DFT results

crystal  symmetry  experiment  theory  result
Bi₄Ti₃O₁₂  Cc  Bi4Ti3O12 (ferroelectric monoclinic B1a1, Pc): spontaneous polarisation 50 μC/cm²  r2SCAN  spontaneous polarisation 64.4 μC/cm2; ferroelectric switching barrier (upper bound) 16.6 meV atom⁻¹; upper bound to the double-well depth of the polar distortion 6.3 meV atom⁻¹; upper limit on the intrinsic ferroelectric switching field Esw 12.5 MV/cm; total-energy difference E(nonpolar reference) − E(polar) 6.3 meV atom⁻¹
Na₃VO₃S  R3c  -  r2SCAN  spontaneous polarisation 38.3 μC/cm2; ferroelectric switching barrier (upper bound) 147 meV atom⁻¹; upper bound to the double-well depth of the polar distortion 147 meV atom⁻¹; upper limit on the intrinsic ferroelectric switching field Esw 95.1 MV/cm; total-energy difference E(nonpolar reference) − E(polar) 147 meV atom⁻¹
LiNbO3-type LiTaO₃  -  spontaneous polarisation 50 μC/cm² (lithium niobate type, maximum value)  r2SCAN  spontaneous polarisation 61.4 μC/cm2; ferroelectric switching barrier (upper bound) 16.7 meV atom⁻¹; upper bound to the double-well depth of the polar distortion 16.7 meV atom⁻¹; upper limit on the intrinsic ferroelectric switching field Esw 6.4 MV/cm; total-energy difference E(nonpolar reference) − E(polar) 16.7 meV atom⁻¹
CaIn2SnO6  R3  -  r2SCAN  spontaneous polarisation 87.9 μC/cm2; ferroelectric switching barrier (upper bound) 163 meV atom⁻¹; upper bound to the double-well depth of the polar distortion 59.8 meV atom⁻¹; upper limit on the intrinsic ferroelectric switching field Esw 84.1 MV/cm; total-energy difference E(nonpolar reference) − E(polar) 59.8 meV atom⁻¹
Cd₅Se₄S  P3m1  -  r²SCAN+rVV10  spontaneous polarisation 49.7 μC/cm2; ferroelectric switching barrier (upper bound) 85.7 meV atom⁻¹; upper bound to the double-well depth of the polar distortion 85.7 meV atom⁻¹; upper limit on the intrinsic ferroelectric switching field Esw 24.9 MV/cm; total-energy difference E(nonpolar reference) − E(polar) 85.7 meV atom⁻¹
Aurivillius-phase SrBi₂Ta₂O₉  Cmc2₁  spontaneous polarisation 5.8 μC/cm² (ceramic, 298 K)  r2SCAN  spontaneous polarisation 38.4 μC/cm2; ferroelectric switching barrier (upper bound) 4.1 meV atom⁻¹; upper bound to the double-well depth of the polar distortion 4.1 meV atom⁻¹; upper limit on the intrinsic ferroelectric switching field Esw 1.9 MV/cm; total-energy difference E(nonpolar reference) − E(polar) 4.1 meV atom⁻¹
W2OF8  P1  -  r²SCAN+U+rVV10  spontaneous polarisation 0.9 μC/cm2; ferroelectric switching barrier (upper bound) 0.1 meV atom⁻¹
BaAl4O7  Pnma  -  r2SCAN  spontaneous polarisation 0.0 μC/cm2
BiFe₂InO₆  R3  -  r²SCAN+U  spontaneous polarisation 85.5 μC/cm2; ferroelectric switching barrier (upper bound) 61.8 meV atom⁻¹; upper bound to the double-well depth of the polar distortion 61.8 meV atom⁻¹; upper limit on the intrinsic ferroelectric switching field Esw 15.1 MV/cm; total-energy difference E(nonpolar reference) − E(polar) 61.8 meV atom⁻¹
BaPtO₃  P6₃cm  -  r2SCAN  spontaneous polarisation 11.2 μC/cm2; ferroelectric switching barrier (upper bound) 6.7 meV atom⁻¹; upper bound to the double-well depth of the polar distortion 6.7 meV atom⁻¹; upper limit on the intrinsic ferroelectric switching field Esw 9.4 MV/cm; total-energy difference E(nonpolar reference) − E(polar) 6.7 meV atom⁻¹
Sr4Zr4O11  P1  -  r2SCAN  spontaneous polarisation 4.9 μC/cm2; ferroelectric switching barrier (upper bound) 37.0 meV atom⁻¹; upper bound to the double-well depth of the polar distortion 37.0 meV atom⁻¹; upper limit on the intrinsic ferroelectric switching field Esw 124 MV/cm; total-energy difference E(nonpolar reference) − E(polar) 37.0 meV atom⁻¹
LaGeBO₅  P3₁  -  r2SCAN  spontaneous polarisation 4.5 μC/cm2; ferroelectric switching barrier (upper bound) 3.9 meV atom⁻¹; upper bound to the double-well depth of the polar distortion 3.9 meV atom⁻¹; upper limit on the intrinsic ferroelectric switching field Esw 19.8 MV/cm; total-energy difference E(nonpolar reference) − E(polar) 3.9 meV atom⁻¹
PbZrO₃  Amm2  -  r2SCAN  spontaneous polarisation 74.2 μC/cm2; ferroelectric switching barrier (upper bound) 50.3 meV atom⁻¹; upper bound to the double-well depth of the polar distortion 50.3 meV atom⁻¹; upper limit on the intrinsic ferroelectric switching field Esw 11.5 MV/cm; total-energy difference E(nonpolar reference) − E(polar) 50.3 meV atom⁻¹
InGa₂N₃  Cmc2₁  -  r2SCAN  spontaneous polarisation 121 μC/cm2; ferroelectric switching barrier (upper bound) 219 meV atom⁻¹; upper bound to the double-well depth of the polar distortion 219 meV atom⁻¹; upper limit on the intrinsic ferroelectric switching field Esw 37.5 MV/cm; total-energy difference E(nonpolar reference) − E(polar) 219 meV atom⁻¹
UP₂O₇  P1  -  r²SCAN+U  spontaneous polarisation 0.0 μC/cm2; ferroelectric switching barrier (upper bound) 8.5 meV atom⁻¹
BiScO₃  R3c  -  r2SCAN  spontaneous polarisation 108 μC/cm2; ferroelectric switching barrier (upper bound) 86.2 meV atom⁻¹; upper bound to the double-well depth of the polar distortion 86.2 meV atom⁻¹; upper limit on the intrinsic ferroelectric switching field Esw 13.8 MV/cm; total-energy difference E(nonpolar reference) − E(polar) 86.2 meV atom⁻¹